Computed values

Compound, Space group, Case, Functional, Result
Pt5TiZn2, No. 123, -, r2SCAN meta-GGA, density 16.39 g/cm³; energy above competing phases 8 meV/atom; cohesive energy 5.27 eV/atom; states at Fermi level 0.23 per eV per atom
BaWO3F2, Pm, -, r2SCAN meta-GGA, shear modulus 25 GPa; Young's modulus 63 GPa
Al2Mg3N4, No. 15, -, HSE06 hybrid DFT, calculated least direct gap 4.13 eV
Sc2WO6, P321, "gap: HSE06, wavelength: 193, period: 100, width: 30, height: 150", "Meep, on r2SCAN with the gap of HSE06", wire-grid extinction ratio at 193 nm 37.5 dB; wire-grid transmittance at 193 nm 26 %
BeCs2GeTe4, No. 9, -, DD-r2SCANH with spin-orbit coupling, excess of the least direct gap over the band gap by DD-r2SCANH 0.00 eV
BCCuF4O, No. 160, (0001) slab, r2SCAN+U+rVV10, surface energy 0.11 J/m2
Be9Cu2SnTe12, No. 111, (102) slab, r2SCAN meta-GGA, surface energy 0.80 J/m2
NO5Sc6, No. 164, -, r2SCAN meta-GGA, shear modulus 124 GPa; Young's modulus 307 GPa